Simulation summary

## PdAg4Sn [C2/m], (100) surface, 8.6 Å film
r2SCAN meta-GGA results
γ_surf: 0.91 J/m^2

## VTe2H [R3m], sheet, 3 layers
TASK results
E_vac − E_CBM: 3.80 eV

## Ti6Ga2C (titanium gallium carbide) [P-62m]
HSE06 hybrid DFT results
density of states N(E) averaged over approximately E_F ± 0.4 eV: 0.473 states/eV per atom

## beta-iron(II) sulfate, neutral vacant O site (VO) (1-fold site), relative to the pure elements, supercell of 48 atoms
DFT (PBEsol) results
defect formation enthalpy ΔH_f: 2.78 eV